Calculated properties

| compound | space group | system | method | mean outward shift of the defect site's first shell of neighbours [Å] | largest shift of a host atom [Å] |
|---|---|---|---|---|---|
| Cs2MnF6 | Fm-3m | neutral Mn vacancy, 36-atom cell | GGA-PBEsol | -0.008 | 1.037 |